rhombohedral Cd₅S₂SeTe₂ (R3m) by DFT (PBEsol) => GH 14.82 GPa, polycrystalline Young's modulus (Hill) 40.38 GPa, elastic constant C11 69.76 GPa, elastic constant C12 40.79 GPa, elastic constant C13 35.20 GPa, elastic constant C33 78.88 GPa
rhombohedral magnesium germanium nitride (R-3m) by DFT (LDA) => GH 165.0 GPa, polycrystalline Young's modulus (Hill) 394.2 GPa, maximum zone-centre vibrational frequency of the computational cell 687.4 cm^-1, Poisson's ratio νH in the Hill approximation 0.195, polycrystalline longitudinal elastic wave velocity vl 8.844 km s⁻¹, transverse elastic wave velocity in the polycrystal 5.445 km s⁻¹
In3PAsSb (P3m1) by DFT (r2SCAN) => GH 25.98 GPa, polycrystalline Young's modulus (Hill) 67.25 GPa, elastic constant C11 92.89 GPa, elastic constant C12 38.75 GPa, elastic constant C13 30.45 GPa, elastic constant C33 105.1 GPa
trigonal SrSbPO₆ (P312) by SevenNet-0 (machine-learned potential) => GH 50.05 GPa, polycrystalline Young's modulus (Hill) 129.8 GPa, elastic constant C11 241.0 GPa, elastic constant C12 113.9 GPa, elastic constant C13 52.20 GPa, elastic constant C33 122.2 GPa
SrCaHf2O6 (Pmc21) by SevenNet-l3i5 (machine-learned potential) => GH 87.95 GPa, polycrystalline Young's modulus (Hill) 222.0 GPa, Poisson's ratio νH in the Hill approximation 0.262, polycrystalline longitudinal elastic wave velocity vl 6.161 km s⁻¹, transverse elastic wave velocity in the polycrystal 3.498 km s⁻¹, Debye temperature from elastic constants 487.3 K
tetragonal strontium chromate (I4₁/amd) by DFT (PBEsol) => GH 21.16 GPa, polycrystalline Young's modulus (Hill) 57.35 GPa, elastic constant C11 122.9 GPa, elastic constant C12 17.00 GPa, elastic constant C13 38.74 GPa
trigonal Sc₃As₂S (P-3m1) by PET-OMAD-S (machine-learned potential) => GH 55.20 GPa, polycrystalline Young's modulus (Hill) 137.1 GPa, elastic constant C11 157.3 GPa, elastic constant C12 44.95 GPa, elastic constant C13 63.09 GPa, elastic constant C33 140.5 GPa
monoclinic Zn₂Cd₂SeS₂Te (Cm) by Stillinger-Weber (force field) => GH 33.88 GPa, polycrystalline Young's modulus (Hill) 87.07 GPa, maximum zone-centre vibrational frequency of the computational cell 414.8 cm^-1, ΔH_mix relative to Zn₄SeS₂Te (Cm) and Cd₄SeS₂Te (Cm) -4.508 meV atom⁻¹, Poisson's ratio νH in the Hill approximation 0.285, polycrystalline longitudinal elastic wave velocity vl 4.668 km s⁻¹